Simulation summary

| compound | system | functional | remark | result |
|---|---|---|---|---|
| Ti(N(CH3)2)3* → Ti(N(CH3)2)2* + N(CH3)2* on the Al-terminated Al3Ti(110) surface | - | optB88-vdW//rev-vdW-DF2 | the same calculation in rev-vdW-DF2 missed its lab check; the program warned about an electronic state | Ea from the adsorbed reactant 1.04 eV |
| amorphous InGaZnO4 with a surface OH concentration of 6.9 per nm² | reaction O-GaEt2* + H2O → O-GaEt(OH)* + C2H6 (co-reactant's ligand exchange; following O-H* + GaEt3 → O-GaEt2* + C2H6; the grafted Ga is bonded to two O of the surface), 1.16 nm² cell | r2SCAN+rVV10 | one patch of a glass that a learned potential made | formed Ga-O bond length in the final state (FS) 1.92 Å |
| 4-layer stack of InSe in AbbA BccB CaaC BccB stacking | sites lettered from the bottom, anions in capitals | optB86b-vdW | not checked against measurements | ⟨φ⟩_2 − ⟨φ⟩_1 (layer averages of the electrostatic potential at the atoms, numbered from the lowest layer) 10.2 mV; ⟨φ⟩_3 − ⟨φ⟩_2 (layer averages of the electrostatic potential at the atoms, numbered from the lowest layer) -9.4 mV; ⟨φ⟩_4 − ⟨φ⟩_3 (layer averages of the electrostatic potential at the atoms, numbered from the lowest layer) -8.2 mV |
| the reaction CH3C(C)C(C)CH2* + O* → CH2C(C)C(C)CH2* + OH* on Ru(10-15) | - | r2SCAN+rVV10//rev-vdW-DF2 | not checked against measurements | reaction energy E_rxn, non-interacting separate adsorbates 0.20 eV |
| monoclinic zirconium(IV) oxide | Pd-on-Zr substitution | DD-RSH-CAM | - | r_min(Pd–O), charge state q = 0 1.91 Å; distance of the Pd atom from the lattice site, charge 0 0.31 Å; r_min(Pd–O), charge state q = -1 1.96 Å; distance of the Pd atom from the lattice site, charge -1 0.32 Å; r_min(Pd–O), charge state q = -2 1.96 Å; distance of the Pd atom from the lattice site, charge -2 0.80 Å |
| gas-phase dissociative ionization e⁻ + ZnEt(OiPr) → ZnEt⁺ + OiPr + 2 e⁻ | - | r2SCAN-D4//ωB97X-D3(BJ) | not checked against measurements | thermochemical onset at 0 K 10.68 eV |
| reaction H2* → 2 H* on Si-terminated tetragonal MoSi2(112) precovered with 12.1 Si per nm² | 1.24 nm² cell | rev-vdW-DF2 | the surface itself rearranges; the layer rearranges into a lower form than its reference | d(H–H) at the saddle point for the bond being cleaved 0.86 Å; ν‡ (magnitude of the imaginary frequency, fixed slab) 409 cm^-1; q_Bader(ads) at the TS -0.16 e; change in forward activation energy on including zero-point energy 0.01 eV |
| SnS2/CuInP2Se6 heterostructure (monolayer on polar monolayer) | √3×√3 on 1×1 cells, rotated by 30°, the polar layer strained to fit, the polar layer's dipole towards SnS2, which lies on its side with the Cu | r2SCAN+rVV10 | not checked against measurements | valence band offset (SnS2 VBM minus polar-layer VBM) -1.457 eV; valence band edge Ev of SnS2 referenced to the vacuum level beneath the polar layer -7.337 eV; SnS2 CBM referenced to the vacuum level on the polar-layer side -5.344 eV |
| one Pb atom on suspended single-layer 1H-MoSe2 with a vacancy cluster of one Mo plus its six nearest-neighbour Se atoms | where it lands | r2SCAN+rVV10 | this method missed its lab check | magnitude of z relative to the sheet midplane 0.00 Å |
| zinc blende ZnO doped with 75% Mg on the cation sites | stress-free, one quasi-random Mg36Zn12O48 cell | DFT (LDA) | not checked against measurements | ΔE relative to wurtzite 48.8 meV per formula unit |
| hydroxylated α-Al2O3(0001) with a bridging OH density of 15.3 nm⁻² | band of the Si-O stretch of O bonded to two Al and Si (mixed with the skeletal bend at Si bonded to two C, N and O; one mode per cell) at the reacting site after the step O-H* + SiMe2(NMe2)2 → O-SiMe2(NMe2)* + HNMe2, 1.4 nm² cell | DFT-PBEsol | not checked against measurements; the product may have lower forms | IR band intensity per simulation cell (electric field along the surface normal) 160 km/mol |
| gas-phase dissociative ionization e⁻ + Ru(allyl)2(CO)2 → Ru(allyl)(CO)2 + allyl⁺ + 2 e⁻ | - | r2SCAN-D4//ωB97X-D3(BJ) | not checked against measurements | thermochemical onset at 0 K 10.52 eV |